Q: What does B3LYP-D4/C-PCM give for the second transition state in the aqueous cleavage of the Si-O bond of Si(CH3)(OH)2-OSiH3 (a cluster model of a low-k organosilicate) by acetic acid (3 further explicit waters, etchant at 1 mol/L, associative path; at this point: Si-O breaks)?
A: The interatomic distance r(Si-O) for the bond to the departing group is 2.400 Å and the imaginary-mode frequency νi (magnitude) is 98 cm-1.

Q: What does transition-state theory on r2SCAN+rVV10 with PBEsol's prefactor give for one Pd adatom at the triangular-microfaceted B step of the Pt(111) surface (remark: this method missed its lab check on barriers; the slab's magnetism may be an artefact)?
A: The single-path hop rate of a step-attached adatom along the step foot at 25 °C is 12000 s⁻¹, the single-path hop rate of a step-attached adatom along the step foot at 100 °C is 520000 s⁻¹, the single-path hop rate of a step-attached adatom along the step foot at 250 °C is 3.9e+07 s⁻¹ and the single-path hop rate of a step-attached adatom along the step foot at 400 °C is 4.3e+08 s⁻¹.

Task: estimate the HSE06 result for the arsenic-arsenic pair (AsSi–AsSi) in Si-I (spin-polarized, total moment 0 μB at charge state +2 and 1 μB at charge state +1) (remark: the pair isn't bound at some charges; such energies were too low in their lab check).
Answer: vertical PL energy, conduction band electron captured by the defect at q = +2 0.42 eV, optical ionization energy (vertical) for electron detrapping from charge +1 0.80 eV, vertical PL energy, valence band hole captured by the defect at q = +1 0.33 eV and vertical absorption energy for exciting a valence band electron to the defect at charge +2 0.72 eV

Q: What does LAK on r2SCAN geometries give for an In atom (bonded to 6 O; 2.59 Å from the defect) at interstitial H (charge -1; as a hydroxyl; nearest metals In at 2.6 Å, In at 2.6 Å, In at 2.7 Å, Ga at 3.1 Å and In at 3.1 Å) in non-crystalline In–Ga–Zn oxide with [In]:[Ga]:[Zn] = 4:1:1 (remark: such values missed their lab check, which had only other elements; a learned potential made the glass; metals trap two of the electrons, and in HSE06 such forms are almost never as stable as charge +1; includes a lasting rearrangement of the glass)?
A: The C_Q(¹¹⁵In) is -207 MHz.

Q: What does r2SCAN give for IrAl (CsCl prototype), Σ3 (112)[1-10] symmetric tilt grain boundary, Sn on Al site (Al-site substitution at the loosest site, GB area per solute 0.88 nm²) (remark: not checked against measurements)?
A: The solute segregation energy, referenced to a substitutional site in bulk IrAl (negative values favour segregation) is -1.01 eV.

Task: estimate the LAK on r2SCAN geometries result for a Zn atom (bonded to 3 O and 1 H; to 4 O without the defect; 1.86 Å from the defect) at an O vacancy holding two H (charge 0; as two H on metals; the missing O was bonded to 4 Zn; nearest metals Zn at 1.7 Å, Zn at 2.0 Å, Zn at 2.1 Å, Zn at 2.6 Å and In at 3.1 Å) in a-InZnO (In:Zn = 1:5) (remark: such values missed their lab check; a learned potential made the glass).
Answer: nuclear quadrupole coupling constant C_Q of ⁶⁷Zn 30.7 MHz

Q: What does r2SCAN+rVV10 give for gold in an interstitial position (Au_i) in 1T-HfS2?
A: The nearest-neighbour Au–S distance, charge state +3 is 2.44 Å, the nearest-neighbour Au–S distance, charge state +2 is 2.52 Å and the nearest-neighbour Au–S distance, charge state +1 is 2.61 Å.

Task: estimate the ωB97M-V//r2SCAN+rVV10 result for a neutral Sb atom on N's site in H-covered (0001) surface of GaN (three out of four top-layer atoms carry H, 1.05 nm² simulation cell) (remark: r2SCAN+rVV10 missed its lab check; includes a rearrangement of the surface).
Answer: segregation energy from the sixth to the fourth atomic layer, negative if favourable -0.53 eV

Task: estimate the TASK on r2SCAN geometries result for cubic ZnS (F-43m) with Ga on 1.56% of the Zn sites (4.0×10²⁰ cm⁻³) (periodic array of neutral dopants, at the undoped r2SCAN lattice, no spin-orbit coupling) (remark: not checked against measurements).
Answer: calculated VBM-referenced mean energy of the in-gap impurity band (IB) for majority spin 2.88 eV, calculated E_bottom(in-gap impurity band, majority spin) − EV 2.75 eV, calculated top of the spin-up (majority) in-gap impurity band, referenced to the valence band top 2.91 eV, fractional occupation of the majority-spin impurity band in the band gap 100 %, projection of the spin-up (majority) in-gap impurity band onto the Ga atom 41 % and degree of localisation of the majority-spin in-gap impurity band on the atoms neighbouring Ga 47 %

Q: What does HSE06 give for the lanthanum-carbon pair (LaAl–CAl) in sapphire (Al2O3) (charge +2, spin 1/2, about C1 symmetry, nucleus: C with 3 O at 1.28 to 1.30 Å, part of the defect, 2.64 Å from the atom with the most spin)?
A: The smallest-magnitude principal component of the carbon-13 HFC tensor is -0.40 MHz, the intermediate-magnitude principal value of the ¹³C hyperfine tensor is -0.80 MHz, the A(¹³C) principal value (largest in magnitude) is 1.39 MHz and the core-polarization correction to the ¹³C Fermi-contact hyperfine coupling is 0.01 MHz.

Q: What does rev-vdW-DF2 give for Mo(CH2CHCH2)Cp(CO)2 adsorbed on Mo(321) precovered with 10.8 O per nm² (1.67 nm² surface supercell) (remark: an adsorbed state may be short-lived; it may split as it lands)?
A: The nearest-neighbour O_ads–Mo_surf distance is 2.38 Å, the r_max(Mo–C), adsorbate-internal bonds is 2.41 Å, the max. C-C bond length (adsorbate) is 1.43 Å and the r_max(C–O), adsorbate-internal bonds is 1.19 Å.

Task: estimate the ωB97X-D3(BJ) result for the gas-phase reaction MoCp2 + Si(OH)(OSiH3)3 → MoH(OSi(OSiH3)3)Cp2 (second reactant: a molecular model of a lone silanol; surface modeled: silica).
Answer: net charge on the Mo atom in reactant 1 by Hirshfeld partitioning 0.36 e, R_H–O (reacting bond in reactant 2) 0.96 Å and H–O Mayer bond order in the second reactant (reacting bond) 0.93

Task: estimate the binary-encounter-Bethe (BEB) theory on Hartree-Fock orbitals with an ωB97M-V threshold result for gaseous Ni(PH3) (name: (phosphine)nickel) (remark: not checked against measurements; its ionization threshold is unsure).
Answer: total ionization cross section at an incident electron energy of 8 eV 0.431 Å², total ionization cross section at an incident electron energy of 10 eV 0.992 Å², total ionization cross section at an incident electron energy of 12 eV 1.59 Å², total ionization cross section at an incident electron energy of 15 eV 2.60 Å², total ionization cross section at an incident electron energy of 20 eV 4.50 Å² and total ionization cross section at an incident electron energy of 30 eV 7.03 Å²

Task: estimate the r2SCAN+rVV10 result for the reaction Ge-H* + Ti(OiPr)4 → Ge-OiPr* + TiH(OiPr)3 (ligand's swap with surface hydrogen) on H-terminated Ge(100)-(2×1) with one H per dimer atom (surface cell area 1.28 nm²) (remark: not checked against measurements).
Answer: energetic span δE, max(Ej − Ei) with state j after state i, desorption included 2.13 eV

Task: estimate the HSE06 result for the tin-calcium pair (SnGa–CaGa) in wurtzite GaN (charge +1, spin 1/2, about C1 symmetry, nucleus: N with 4 Ga at 1.92 to 1.96 Å, 2.87 Å from the atom with the most spin).
Answer: smallest-magnitude principal value of the ¹⁴N hyperfine tensor 0.59 MHz, intermediate-magnitude principal value of the ¹⁴N hyperfine tensor 0.60 MHz, largest-magnitude principal value of the ¹⁴N hyperfine tensor 10.9 MHz and core-polarization correction to the ¹⁴N Fermi-contact hyperfine coupling -3.39 MHz

Q: What does r2SCAN on r2SCAN+rVV10 geometries give for an N atom (in C6H14N; bonded to 2 C, and to 2 Cu of the surface) of the adsorbed product of the step SiH3(NiPr2) → SiH3* + NiPr2* on bare Cu(111) (coverage 1.14 per nm²) (remark: the product may have lower forms)?
A: The ground-state partial charge on N from Bader analysis is -1.08 e, the Bader charge of N with the core hole (hole charge included) is -1.13 e and the screening electrons gained by the adsorbate with the core hole (Bader count, which overstates charge transfer) is 0.67.

Task: estimate the HSE06-D3(BJ)//r2SCAN+rVV10 result for the reaction AlCl2* + F* + SiCl4(g) → AlCl3* + SiFCl3(g) at a top Al atom (originally bonded to 6 F) on alpha-AlF3 (01-12), 6-fold coordinated site (surface unit cell of 1.92 nm²) (remark: not checked against measurements; a state may be metastable).
Answer: energy of reaction for ligand uptake 0.63 eV

Task: estimate the rev-vdW-DF2 on r2SCAN+rVV10 geometries result for the reaction C=C + HCl → C(Cl)-CH of one molecule with one C=C bond in hydrogenated amorphous carbon (a-C:H) with 36% H (modelled as C96H54) (mean over 3 typical bonds) (remark: the same calculation in r2SCAN+rVV10 missed its lab check on reaction energies; the glass is a bond-switching model).
Answer: overall reaction energy from the free gas molecule and guest-free glass to the product (negative if downhill) 1.15 eV

Q: What does RPBE//rev-vdW-DF2 give for the reaction Al(CH3)3* → Al(CH3)2* + CH3* on Al/Sc-terminated Al3Sc(111) precovered with 10.3 Sc per nm² (1.16 nm² cell) (remark: this method puts whole depositions too far uphill; the surface itself rearranges; the program warned about an electronic state)?
A: The reaction energy for separately adsorbed reactants and products is 0.05 eV.

Task: estimate the PBEsol result for the [01-1]-oriented step edge, as found on vicinal surfaces inclined toward (111), on the (211) face of W in Im-3m, #229 (unreconstructed monolayer-high step modeled by a (533) vicinal slab with 14.6 Å terraces, at the W site having 13 neighbors within a radius of 3.28 Å).
Answer: outward displacement from the bulk position normal to the vicinal surface 0.13 Å, mean bond strain with respect to the bulk crystal -0.5 % and centroid of the occupied d-projected DOS with respect to EF -2.81 eV

Q: What does LC-ωPBE-D3(BJ)/SMD//B3LYP-D4 give for H3PO4-facilitated water attack on cluster-modeled SiGe (SiH3-GeH3) with Si-Ge bond rupture in an aqueous medium (extra explicit H2O: 3, etchant: 1 mol/L, pathway: direct, no adduct) (remark: this method missed its lab check; in ωB97M-V/SMD it lies below a neighboring minimum, so is no barrier from that side)?
A: The ΔG(separated reactants → TS2) at 25 °C with 2 H transfers in TS2 is 118.3 kJ mol⁻¹.

Q: What does HISS give for interstitial O near the interface of SiO2 on Si(001) under 1.5% biaxial tension (5.1 Å into the amorphous SiO2 from interface 2, bonded to 1 O + 1 Si at charge 0, bonded to 2 Si at charge -2) (remark: one site in one model; the defect moves or rebonds away from this site; not converged with the cell's size; its depth differs with its charge; the same calculation in HSE06 missed its lab check)?
A: The effective Hubbard correlation energy U of the defect at charge -1 is 0.98 eV.

Task: estimate the LAK with a full core hole on r2SCAN geometries result for an O atom (neighbours Ga at 1.84 Å (which has 4 O), Ga at 2.08 Å (5 O), In at 2.11 Å (6 O)) in a-InGaO (In:Ga = 1:2) (pristine structure from quench run 7, 1 eV line broadening, absolute energy scale set by the measured peak of ZnO) (remark: not checked against measurements; a learned potential made the glass).
Answer: O K-edge absorption cross section at the 1st of 3 peaks 1.20 Mb, σ_abs at O K-edge peak 2 of 3 0.67 Mb and O K-edge absorption cross section at the 3rd of 3 peaks 0.53 Mb

Q: What does r2SCAN give for N on O's site near the interface of SiO2 on the polar faces of GaN (0.7 Å into the amorphous SiO2 from interface 1, the Ga face, (0001), of GaN against SiO2, at a site bonded to 2 Ga + 1 Si, Fermi level at the VBM of GaN, against N2 molecules and O2 molecules) (remark: one site in one model; not checked against measurements)?
A: The E_form(q = +1) is 4.23 eV, the E_form(q = 0) is 4.34 eV and the E_form(q = -1) is 5.76 eV.